Simulation summary

r2SCAN+rVV10 gives Rb12Au6O in R-3 a magnetization M of 0.00 Bohr magnetons per atom. r2SCAN+rVV10 predicts that NdSb2 in #64 (remark: 4f moments left out) has a magnetization M of 0.00 Bohr magnetons per atom. r2SCAN predicts that V3Si in #86 has a magnetization M of 0.00 Bohr magnetons per atom. r2SCANh gives LaGeS3 in #14 a magnetization M of 0.00 Bohr magnetons per atom. r2SCAN predicts that Sc2Co3Si in P63/mmc has a magnetization M of 0.00 Bohr magnetons per atom. r2SCAN+rVV10 gives ZrW2O8 in C2/c a magnetization M of 0.00 Bohr magnetons per atom. r2SCAN gives SrLaSi4 in I-4m2 a magnetization M of 0.00 Bohr magnetons per atom. r2SCAN predicts that CaMg4Ga2 in P42/mnm has a magnetization M of 0.00 Bohr magnetons per atom. r2SCAN gives Ho2Ir2Zn in #71 (remark: 4f moments left out) a magnetization M of 0.00 Bohr magnetons per atom. HSE06+D3 predicts that ordered In0.75Ga0.25Sb in #121 has a magnetization M of 0.00 Bohr magnetons per atom. r2SCAN+rVV10 gives Zn2Al2S5 in #4 a magnetization M of 0.00 Bohr magnetons per atom. r2SCAN+rVV10 predicts that SrCdBi2 in #139 has a magnetization M of 0.00 Bohr magnetons per atom. r2SCAN predicts that Ba5O(AsO4)3 in #176 has a magnetization M of 0.00 Bohr magnetons per atom. r2SCAN gives MnCo5Ga6 in #71 a magnetization M of 0.00 Bohr magnetons per atom. r2SCAN gives MgAl2SiN4 in #121 a magnetization M of 0.00 Bohr magnetons per atom. r2SCAN gives ScTi2Pb in #63 a magnetization M of 0.00 Bohr magnetons per atom.